r²SCAN predicts that Ag substituting for Cu (site 3 of 3) in PdCu6 (R-3m) (1 in 24) has a DOS near E_F (about ±0.4 eV) of 0.287 states/eV per atom.

GGA-PBEsol gives the F_O defect (site 1 of 2) in NaLa2TaO6 (No. 146) (1/24 substitution) a substitution energy of 0.90 eV.

Experimentally, undoped Gd2Ti2O7 (cubic pyrochlore, Fd-3m) has a band gap of 3.5 eV. HSEsol gives the Eu_Gd defect in pyrochlore gadolinium titanate (1/8 substitution) (remark: doubtful) a computed largest eigenvalue gap in the neighborhood of the Fermi level of 3.353 eV.

HSE gives W3TaMo2Al2 (No. 25) a formation enthalpy of -0.17 eV atom⁻¹.

GGA-PBEsol predicts that a PbFCl-type NdSF(100) slab (5.8-Å-thick slab) has an ionisation energy of 4.85 eV.

MACE-MPA-0 (machine-learned potential) predicts that a neutral Fe interstitial in GdFeSi (P4/nmm) (24-atom cell, from the pure elements) has a formation energy of 1.93 eV.

PET-OMAD-S (machine-learned potential) gives an IrAl3(100) slab (No. 62) (10.6-Å-thick slab) a γ_surf of 1.99 J m⁻².

GGA-PBEsol gives Ca2MgPAs (Cmc21) a S-wave velocity of the polycrystalline material of 3.305 km/s and an elastic Debye temperature θ_D of 378.7 K.